According to PBE, In3Ga2Sb5 (C2) (remark: doubtful: it includes the strain energy of another functional's geometry) has a formation energy of -0.12 eV per atom. According to LDA, 1T-hafnium disulfide (P-3m1) (remark: doubtful: it includes the strain energy of another functional's geometry) has a formation energy of -1.70 eV per atom. According to MACE-MPA-0 (machine-learned potential), TaNbO₅ (P2₁/m) has a formation energy of -2.88 eV per atom. According to PBE, Zr₂CSn MAX phase (remark: doubtful: it includes the strain energy of another functional's geometry) has a formation energy of -0.82 eV per atom. According to PET-OMat-S (machine-learned potential), TaVRu₂ (P4/mmm) has a formation energy of -0.28 eV per atom. At the optB88-vdW level, SnPbSi₃CGe₄ (Cm) shows a formation energy of 0.32 eV per atom. According to PBE+D3(BJ), ordered In₀.₆Ga₀.₄As₀.₈Sb₀.₂ (Imm2) (remark: doubtful: it includes the strain energy of another functional's geometry) has a formation energy of -0.16 eV per atom. Measurements on SrHfO3 (monoclinic) find a formation enthalpy of -1827 kJ/mol. According to PBE, tetragonal strontium hafnate has a formation energy of -3.33 eV per atom. At the rev-vdW-DF2 level, a freestanding sheet of Hf₃S₂Se₂Te₂ (C2/m) (1 ML) (remark: doubtful: it includes the strain energy of another functional's geometry) shows a formation energy of -1.21 eV per atom. At the MACE-MPA-0+D3(BJ) (machine-learned potential) level, ordered Ge₀.₅Sn₀.₅O₂ (Cmmm) shows a formation energy of -1.87 eV per atom. At the r²SCAN level, Bi₂Sb₄Se₆Te₃ (C2/m) (remark: doubtful: it includes the strain energy of another functional's geometry) shows a formation energy of -0.24 eV per atom. According to rev-vdW-DF2, a freestanding sheet of ordered InSb₃Se₃Te₀.₅S₂.₅ (remark: doubtful: it includes the strain energy of another functional's geometry) has a formation energy of -0.25 eV per atom. At the PET-OMat-S (machine-learned potential) level, chromium thiophosphate (C2/m) (remark: doubtful: it includes the strain energy of another functional's geometry) shows a formation energy of -0.44 eV per atom. At the PBE+D3(BJ) level, CsKBi2O6 (Fm-3m) shows a formation energy of -1.03 eV per atom. At the r²SCAN+rVV10 level, HfSnGe₄Si₂O₁₆ (Cm) (remark: doubtful: it includes the strain energy of another functional's geometry) shows a formation energy of -2.38 eV per atom. In experiments on SnS2 (hexagonal, P-3m1), the formation enthalpy is -153.6 kJ/mol (298.15 K). According to PBE+D3, tin disulfide (Fd-3m) (remark: doubtful: it includes the strain energy of another functional's geometry) has a formation energy of -0.48 eV per atom.